Computed values

m-ZrO$_{2}$, substitutional selenium on the oxygen site, on the O site with 3 Zr neighbours at a mean 2.09 Å, net spin 0 μB at charge +8 and 1 μB at charge +7 by HISS (remark: it has rearranged away from the named sites; one charge is never the lowest (negative U); an unsure charge correction; such values missed their lab check) => relaxation energy in charge state +8, from the equilibrium geometry of charge state +7 2.32 eV, relaxation energy in charge state +7, from the equilibrium geometry of charge state +8 2.30 eV
an extra Mg atom in hydrogenated amorphous silicon carbonitride (SiCN:H) with 21% H, charge 0, mean over cells by HSE06 on r²SCAN geometries (remark: not checked against measurements; the glass is a bond-switching model; the guest binds to a flaw of the glass in some cells; a lower path may be missing; the glass settles at the lowest site, which raises the barrier) => E$_{m}$ for migration 10 Å away from the lowest-energy site 2.70 eV
hexagonal GaN, gallium vacancy complexed with substitutional manganese on the gallium site, in its lowest form at each charge by DD-r²SCAN (remark: the spin is unsure; not checked against measurements) => lowest eigenvalue of the elastic dipole tensor in charge state -1, with the Fermi level at the VBM (positive for lattice expansion) -0.8 eV, intermediate principal value of the force dipole tensor (elastic dipole, positive for dilation of the crystal) in the -1 charge state, E$_{F}$ at the valence band top 3.7 eV, maximum eigenvalue of the elastic dipole tensor P$_{ij}$ for q = -1 and E$_{F}$ = E$_{VBM}$ (positive = expansive) 7.5 eV
α-cristobalite SiO2(101) with 4.9 single silanols per nm², etch step (*O)2SiCl2 + HCl(g) + H2O(g) → (*O)SiCl3 + *OH + H2O(g) (HCl breaking the Si-O back bond, with H2O as the proton's relay; once the site has reacted with 1 HCl), 1.63 nm² cell by HSE06-D3(BJ)//r²SCAN+rVV10 (remark: not checked against measurements) => reaction energy from separated reactants to separated products 0.59 eV, reaction energy E$_{rxn}$ (separated reactants to separated products, best of the sites sampled) -0.02 eV, ΔE (separated reactants → adsorbed products) 0.01 eV
Mn2 cluster adsorbed on clean InP(110), lowest form found, unreacted with the surface by GGA-PBEsol (remark: the same calculation in r2SCAN+rVV10 missed its lab check; an atom lies within the surface; a much lower form may have been missed; rests on an intact structure that is metastable against reacting with the surface; the heaped form may be barely stable, or a saddle) => average binding energy per atom of the supported cluster, free-atom reference (positive = bound) 3.15 eV
Mg-doped, O-deficient tetragonal HfO$_{2}$ (P42/nmc) with Mg on 6.25% of cation sites and compensating vacancies on 3.12% of O sites, clamped to the polar phase's (111) plane at +2% biaxial strain, in its own lowest orientation, one quasi-random Hf30Mg2O62 cell by DFT-LDA (remark: the same calculation in r2SCAN+rVV10 missed its lab check; the tetragonal cell is distorted, and is tetragonal only on average) => relative energy with respect to the ferroelectric Pca2_1 film -8.8 meV per formula unit
amorphous In-Ga-Zn oxide (In:Ga:Zn = 1:3:2), O atom (bonded to 1 Ga and 3 Zn; 3.19 Å from the defect) at interstitial H (charge -1; as H on metal; nearest metals Zn at 1.8 Å, In at 2.0 Å, Zn at 2.6 Å, Ga at 2.8 Å and Ga at 2.9 Å) by r2SCAN meta-GGA (remark: not checked against measurements; a learned potential made the glass; usually not the lowest form at this charge; without the cell's charged background, about 0.2 eV higher per unit of positive charge; with the core hole its sign may differ) => O 1s binding energy shift without final-state effects, relative to the O average in the defect-free film 0.33 eV, O 1s BE shift (initial state only, same atom, defective minus pristine) -0.24 eV
trigonal YOF, substitutional palladium on the yttrium site, with the pure elements as reservoirs by rev-vdW-DF2 with HSE06 band edges (remark: not checked against measurements) => defect formation enthalpy with the Fermi energy at midgap 9.30 eV, ground-state defect charge for E$_{F}$ − E$_{V}$ = E$_{g}$/2 -1 e
aqueous [Ga(C6H19N4)(OH)(H2O)2]³⁺, octahedral, singlet, ligand bound by 3 amine N, protonated at amine N; ligand, in any protonation state: triethylenetetramine by ωB97M-V/SMD//B3LYP-D4 with 12 explicit outer waters => total IAO charge of the explicit outer hydration shell 0.47 e
4H-SiC (space group P6$_{3}$mc, no. 186), substitutional ruthenium on the silicon site, on the hexagonal site of Si, net spin 0 μB at charge 0 and 1 μB at charge -1 by HSE06 hybrid DFT (remark: such barriers missed their lab check, and real ones can be far lower) => classical electron trapping barrier from configuration-coordinate potential energy curves, defect charge 0 before capture 0.02 eV, activation barrier for capture of an electron at charge 0, Marcus model 0.02 eV
amorphous In-Ga-Zn oxide (In:Ga:Zn = 3:1:1), Zn atom (bonded to 4 O; 2.92 Å from the defect) at an O vacancy holding two H (charge 0; as two H on metals; the missing O was bonded to 3 In and 1 Zn; nearest metals In at 2.1 Å, In at 2.1 Å, Zn at 2.3 Å, In at 2.5 Å and Zn at 2.9 Å) by r2SCAN meta-GGA (remark: such values missed their lab check; a learned potential made the glass; the sign means little, as η is near 1) => ⁶⁷Zn NQCC (C_Q) -19.7 MHz, η$_{Q}$ 0.99
hydrolysis of the Si–Ge bond in the SiGe cluster model Si(OH)F$_{2}$-GeH$_{3}$ by H2O in aqueous solution, 3 further explicit waters, in pure water, associative path by ωB97M-V/SMD//B3LYP-D4 (remark: this method missed its lab check; ωB97M-V's barriers for Ge and SiGe are far above those from measured etch rates) => ΔG‡ at 25 °C (maximum rise in G from the reactants or any prior minimum) 69.6 kJ mol⁻¹, log10(k$_{Eyring}$/s⁻¹) per bond at 25 °C in pure water 0.6
diamond-cubic Ge (space group Fd$\bar{3}$m, no. 227), substitutional nickel dopant by r²SCAN with HSE06 band edges (remark: an unsure finite-size correction; unreliable, as a larger cell changes the relaxation energy greatly; this method missed its lab check on levels) => relaxation energy for electron capture in charge state 0 0.14 eV
hydroxylated monoclinic HfO2(001), with 7.6 bridging OH per nm², F atom (bonded to C, and to Hf of the surface) of intact adsorbed hexafluoroacetylacetone (enol), coverage 0.95 per nm² by r²SCAN ΔSCF on r²SCAN+rVV10 geometries (remark: its lab check passed, but had no case like this; at best metastable, as a reacted form is lower) => F 1s BE (vs. E$_{vac}$ of the adsorbate-free surface, one-point calibration to experiment) 693.58 eV
amorphous oxide of In and Ga in the atomic ratio 3:1, O atom (bonded to 2 In and 1 Ga; 3.00 Å from the defect) at interstitial H (charge -1; as H on metal; nearest metals In at 1.7 Å, In at 2.1 Å, In at 2.9 Å, Ga at 3.0 Å and In at 3.6 Å) by r2SCAN meta-GGA (remark: not checked against measurements; a learned potential made the glass; usually not the lowest form at this charge; includes a lasting rearrangement of the glass; without the cell's charged background, about 0.2 eV higher per unit of positive charge; with the core hole its sign may differ) => O 1s binding energy shift without final-state effects, relative to the O average in the defect-free film -0.24 eV, O 1s BE shift (initial state only, same atom, defective minus pristine) 0.01 eV
vitreous HfSiO$_{4}$, reaction Si-O + H2S → Si-SH + H-O of one molecule with one Si-O bond, at one 1.61 Å bond picked for a low transition state and for a low product, with the attacked Si bonded to 4 O, and the leaving O to 1 Si and 1 Hf at an angle of 137° to the bond by PBE0-D3(BJ) on r²SCAN+rVV10 geometries (remark: not checked against measurements; a learned potential made the glass; other bonds change too; the search is unsure in glasses with a metal) => E(pre-reaction complex) − E(empty glass) − E(free molecule) -0.42 eV